Compound & Case & Method & Remark & IR band strength lost per cell, taken as that of one line with the same peak amplitude [km/mol] \\
\hline
hydrogen-terminated silicon (100)-(2×1) with one hydrogen atom at each end of every dimer & loss peak (mostly the Si-H stretch of SiH bonded to three Si) in the infrared difference spectrum (after less before, reacting groups only, field normal to the surface, 20 cm-1 line width) of the step Si-H* + Si(nPr)(OMe)3 → Si-Si(nPr)(OMe)2* + MeOH, supercell cross-section 1.2 nm² & r²SCAN+rVV10 & not checked against measurements; this method's intensities are noisy on Si and Ge, and weak ones by twofold or more; the product may have lower forms & 17 \\